Compound, Space group, Functional, Theoretical electronic band gap [eV]
rubidium barium aluminum fluoride RbBaAlF6, P-31c, r²SCAN, 6.96
C28H34CoN4O12, P-1, HSE, 3.61